DFT results

DFT (LDA) predicts that a V<sub>Cd</sub><sup>0</sup> center (site 2 of 2) in rhombohedral Cd<sub>2</sub>HgSe<sub>3</sub> (R3, no. 146) (supercell size: 24 atoms) (remark: doubtful: the moment doesn't fit the electron count, so bands are partly filled on this k-mesh) has a net spin moment of the cell of 1.175 μB and a largest spin moment on one atom of 0.206 μB.